## Zn3S2Te (I-4m2)
PET-OMat-S (machine-learned potential) results
remark: without LO-TO splitting
highest phonon wavenumber at q = 0 (without LO–TO splitting): 290 1/cm

## Cd3S2Se (Immm), at 0.5 GPa
CHGNet 0.3.0 (machine-learned potential) results
remark: without LO-TO splitting
highest phonon wavenumber at q = 0 (without LO–TO splitting): 179 1/cm

## VCsBr$_6$ (C2/m)
PET-OMat-S (machine-learned potential) results
remark: without LO-TO splitting
highest phonon wavenumber at q = 0 (without LO–TO splitting): 231 1/cm

## AuRb$_2$Br (R$\bar{3}$m)
DFT-r2SCAN results
remark: without LO-TO splitting
highest phonon wavenumber at q = 0 (without LO–TO splitting): 91 1/cm

## Zn$_4$BeMgSe$_6$ (P3m1)
DFT-r2SCAN results
remark: without LO-TO splitting
highest phonon wavenumber at q = 0 (without LO–TO splitting): 530 1/cm

## Cu$_2$AuPd (R3m)
DFT-r2SCAN results
remark: without LO-TO splitting
highest phonon wavenumber at q = 0 (without LO–TO splitting): 247 1/cm

## SnAlZn$_2$Ba (I4mm)
DFT-PBEsol results
remark: without LO-TO splitting
highest phonon wavenumber at q = 0 (without LO–TO splitting): 256 1/cm

## ZnSeO4 (I41/a), on the lattice of ZnMoO4
r2SCAN+rVV10 results
remark: without LO-TO splitting
highest phonon wavenumber at q = 0 (without LO–TO splitting): 783 1/cm